r2SCAN+rVV10 predicts that the band of the bend of OH bonded to Si (mixed with the antisymmetric Si-N stretch of NH bonded to two Si; Si-O stretch of OH bonded to Si; the higher in wavenumber of 2 such; one mode per cell) at the reacting site after the step O-H* + HfCl4 → O-HfCl3* + HCl on β-Si₃N₄(0001) surface terminated with 6.0 OH and 6.0 NH per nm² (cell area 1.5 nm²) (remark: the product may have lower forms) has a proportion of the band due to the named motion of 33 %.
LAK with a full core hole on r2SCAN geometries gives an O atom (neighbours Ga at 1.88 Å (which has 4 O), Zn at 1.93 Å (4 O), Zn at 2.09 Å (4 O), Zn at 2.10 Å (4 O); 1.54 Å from the defect) at an O vacancy (charge +2; the missing O was bonded to 1 Ga and 3 Zn; nearest metals Zn at 1.8 Å, Zn at 2.1 Å, Zn at 2.3 Å, Ga at 2.5 Å and Zn at 3.2 Å) in a-Ga-Zn-O (cation ratio Ga:Zn = 1:5) (broadening of 1 eV, energy axis shifted so the ZnO peak matches experiment) (remark: not checked against measurements; a learned potential made the glass) an O K-edge XAS peak cross-section (1st of 2 peaks) of 1.06 Mb and an absolute height of the 2nd of 2 peaks in the oxygen K-edge absorption spectrum of 0.49 Mb.
r2SCAN ΔSCF predicts that the Cl_{O}–Zn_{Cu} pair in cuprite dicopper oxide (charge 0, atom: Zn with 1 O at 1.92 Å and 2 Cu at 2.36 to 2.37 Å, part of the defect) (remark: such values missed their lab check, which had only other elements; less sure, as charge may have moved towards the hole) has a Zn 2p BE shift referenced to the zinc-on-copper defect with charge +1 of -1.21 eV and a final-state contribution to the Zn 2p core-level shift relative to Zn on the Cu site in charge state +1 of -0.12 eV.
DFT-r2SCAN gives the N_{O}–V_{Ga} pair in monoclinic gallia (mean bond lengths 1.84 Å to the 4 O neighbours of the Ga site and 1.87 Å to the 3 Ga neighbours of the O site, net magnetization 1 μB at charge +1 and 2 μB at charge 0, metastable configuration of charge +1) (remark: it has rearranged away from the named sites; the same atoms are lower as another defect; one charge is never the lowest (negative U); such values missed their lab check) a reorganisation energy λ for q = +1, starting at the q = 0 equilibrium geometry of 1.70 eV.
r2SCAN+rVV10 gives a surface Ru atom (bonded to 9 Ru, and to O of the adsorbate; level with the adsorbate-free surface's top heavy atom; one of 3 alike) beside intact adsorbed Ru(acac)3 on clean Ru(0001) surface (θ = 0.63 nm⁻²) (remark: partly dissociated, with a bond stretched by over 18%) a shortest Ru–Ru bond of 2.56 Å, a longest Ru–Ru bond length of 2.76 Å and a Ru–O bond length to the adsorbate of 2.05 Å.
transition-state theory with Eckart tunneling on ωB97M-V//ωB97X-D3(BJ) predicts that Ni(CH₂CHCH₂)₂ + HBr → Ni(CH₂CHCH₂)Br + CH₃CHCH₂ (gas-phase protonolysis) (remark: this method missed its lab check on rates) has a log10 k_HPL at 100 °C (k in cm³/molecule/s) of -17.1, a log10 k_HPL at 200 °C (k in cm³/molecule/s) of -16.2, a log10 k_HPL at 300 °C (k in cm³/molecule/s) of -15.6 and a log10 k_HPL at 400 °C (k in cm³/molecule/s) of -15.2.
r2SCAN ΔSCF on r2SCAN+rVV10 geometries predicts that a B atom (in BClHO; bonded to O and Cl, and to O of the surface) of the adsorbed product of the step O-BCl2* + H2O → O-BCl(OH)* + HCl (earlier: BCl3 binds at O-H and loses Cl as HCl) on amorphous InGaZnO₄ with a surface OH density of 6.9 nm⁻² (θ = 0.86 nm⁻²) (remark: its lab check passed, but had no case like this; one small patch, and a learned potential made the glass; the surface is metastable, as it has a lower form; the product may have lower forms) has a B 1s core-level binding energy (CLBE, from the surface's pre-adsorption vacuum level, aligned to one measured peak) of 196.81 eV.
optB86b-vdW on r2SCAN geometries predicts that a Cd_{Si} center in TiSi₂ (titanium disilicide) [Fddd] (chemical-potential range limited by precipitation of the pure elements or by vacancies forming spontaneously, without other compounds as competing phases) (remark: not checked against measurements) has a defect formation energy of dissolved Cd, Ti-rich chemical potentials, bulk Cd reference of 1.37 eV and a defect formation energy of dissolved Cd, Si-rich chemical potentials, bulk Cd reference of 2.20 eV.